Calculated properties

TPSS predicts that TaSn [P6/mmm, hexagonal] has an atomic volume of 23.0 Å³ per atom.

DFT-PBEsol gives CsSrBiBr6 [P312, trigonal] ((11-20) in-plane biaxial strain of -1.6%) (remark: without LO-TO splitting) a maximum zone-center phonon frequency (no LO-TO splitting) of 160 cm^-1.

DFT-r2SCAN gives Ca4TeSe3 [R-3m, rhombohedral] a calculated direct band gap of 2.712 eV.

DFT-r2SCAN predicts that molybdenum trifluoride (MoF3) [R-3c, rhombohedral] (remark: not the ground state; without LO-TO splitting) has a maximum zone-center phonon frequency (no LO-TO splitting) of 590 cm^-1.

MACE-MPA-0+D3(BJ) (machine-learned potential) predicts that BiSb3P4S4 [P1, triclinic] has a frequency of the lowest Γ-point optical mode (negative values denote imaginary frequencies) of 33.58 cm^-1.

DFT (LDA) predicts that In2CdF4 [I4/mmm, tetragonal] (+3.6% (001) biaxial strain, out-of-plane dimension fixed) (remark: without LO-TO splitting) has a maximum zone-center phonon frequency (no LO-TO splitting) of 363 cm^-1.

DFT-PBEsol predicts that Ti2AuB2 [Cmmm, orthorhombic] has a bulk modulus of 210 GPa.

DFT-r2SCAN gives ZnHgTe2 [P3m1, trigonal] ((11-20) in-plane biaxial strain of -3%) (remark: without LO-TO splitting) a maximum zone-center phonon frequency (no LO-TO splitting) of 193 cm^-1.

DFT-r2SCAN predicts that AuCu5 [P-62m, hexagonal] (at the lattice parameters of AuZn5) has a frequency of the lowest Γ-point optical mode (negative values denote imaginary frequencies) of 69.44 cm^-1.

GFN1-xTB (tight binding) predicts that In5Al2P4As3 [R3m] (+2.4% biaxial strain in the (0001) plane) has a strain energy per atom of 9.455 meV per atom and a mean in-plane stress σ∥ (positive = tensile) of 2.465 GPa.

DFT (LDA) gives hexagonal molybdenum phosphide a frequency of the lowest Γ-point optical mode (negative values denote imaginary frequencies) of 417.0 cm^-1.

MACE-MPA-0 (machine-learned potential) predicts that V5Ga [P2/m, monoclinic] has an atomic volume of 13.5 Å³ per atom.

DFT-PBEsol gives Sr2AuO2Cl [R-3m, rhombohedral] a bulk modulus of 54 GPa.

WC predicts that RbLaF4 [P4/mmm, tetragonal] (remark: doubtful) has an electron effective mass of 4.20 m_0.

LDA (VWN) gives HfMoS3Te [P3m1, trigonal] (at 2 gigapascals) a N(E) within ~0.2 eV of EF of 0.640 states/eV per atom.

DFT-PBEsol predicts that Cd3HgS2Se2 [R3m, rhombohedral] has a frequency of the lowest Γ-point optical mode (negative values denote imaginary frequencies) of 21.69 cm^-1.